{"formula": "orthorhombic Bi2O9SrTa2", "sg": "Cmc21", "case": "Cu_Bi", "xc": "hybrid DFT (HSE06)", "shortest Cu–O bond length, q = +4 [Å]": 1.78, "off-center distance of the Cu dopant, charge state +4 [Å]": 1.00, "shortest Cu–O bond length, q = +3 [Å]": 1.79, "off-center distance of the Cu dopant, charge state +3 [Å]": 0.97, "shortest Cu–O bond length, q = 0 [Å]": 1.81, "off-center distance of the Cu dopant, charge state 0 [Å]": 1.21}